First-principles data

| compound | symmetry | case | method | remark | isotropic ⁶⁷Zn hyperfine coupling a [MHz] | axial ⁶⁷Zn hyperfine coupling b (A∥ = a + 2b) [MHz] |
|---|---|---|---|---|---|---|
| wurtzite ZnO | P63mc | Li on Zn's site next to Na on Zn's site, charge -1, spin 1/2, about C1 symmetry, nucleus: Zn with 4 O at 1.95 to 1.99 Å, 4.7 Å from the atom with the most spin | r²SCAN on HSE06 geometries | the isotropic part lacks core polarization | -5.67 | 1.41 |